First-principles data

| Compound | System | Method | Remark | BE(Zn 2p3/2) relative to E_vac of the surface prior to adsorption (single-line experimental calibration) [eV] |
|---|---|---|---|---|
| bare w-ZnO(10-10) | surface Zn atom (bonded to 3 O, and to O of the adsorbate; 0.1 Å above the adsorbate-free surface's top heavy atom; one of 2 alike) beside the adsorbed product of the step MoO2Cl* → MoO2* + Cl* (earlier: MoO2Cl2 dissociates at its bond to Cl), coverage 0.75 per nm² | HSE06 ΔSCF on r2SCAN+rVV10 geometries | its lab check passed, but had no case like this; its calibration, in a metal, may not carry over; the product may have lower forms | 1026.07 |
| clean amorphous InGaZnO4 | surface Zn atom (bonded to 3 O, and to O of the adsorbate; 1.7 Å below the adsorbate-free surface's top heavy atom) beside intact adsorbed HCOOH, coverage 0.86 per nm² | HSE06 ΔSCF on r2SCAN+rVV10 geometries | its lab check passed, but had no case like this; one small patch, and a learned potential made the glass; its calibration, in a metal, may not carry over; at best metastable, as a reacted form is lower | 1027.76 |